Computed values

r2SCAN meta-GGA run on Al (space group Fm-3m, cubic), N-O interstitial pair, 108-site supercell (remark: not checked against measurements; the interaction reaches far, so further shells and periodic images may matter; only an order of magnitude, with no vibrational entropy) finished: log10 of the equilibrium pairing constant (the pairs' concentration over the product of the lone atoms', all per host atom, in dilute solution at 100 °C) = 5.8, log10 of the equilibrium pairing constant (the pairs' concentration over the product of the lone atoms', all per host atom, in dilute solution at 400 °C) = 3.6
r2SCAN meta-GGA run on Cu (space group Fm-3m, cubic), W-F complex formed by replacing two Cu atoms with one W and one F, 108-site supercell (remark: not checked against measurements; only an order of magnitude, with no vibrational entropy) finished: log10 of the equilibrium pairing constant (the pairs' concentration over the product of the lone atoms', all per host atom, in dilute solution at 100 °C) = 2.0, log10 of the equilibrium pairing constant (the pairs' concentration over the product of the lone atoms', all per host atom, in dilute solution at 400 °C) = 1.1
PBEsol on rescaled r2SCAN geometries run on Mo (space group Im-3m, cubic), H-N interstitial pair, 108-site supercell (remark: not checked against measurements; the interaction reaches far, so further shells and periodic images may matter; only an order of magnitude, with no vibrational entropy) finished: log10 of the equilibrium pairing constant (the pairs' concentration over the product of the lone atoms', all per host atom, in dilute solution at 100 °C) = 1.8, log10 of the equilibrium pairing constant (the pairs' concentration over the product of the lone atoms', all per host atom, in dilute solution at 400 °C) = 1.3
r2SCAN meta-GGA run on Al2 Cu1 (space group I4/mcm, tetragonal), C-H interstitial pair, θ phase structure, 96-site supercell (remark: not checked against measurements; only an order of magnitude, with no vibrational entropy) finished: log10 of the equilibrium pairing constant (the pairs' concentration over the product of the lone atoms', all per host atom, in dilute solution at 100 °C) = 3.1, log10 of the equilibrium pairing constant (the pairs' concentration over the product of the lone atoms', all per host atom, in dilute solution at 400 °C) = 2.3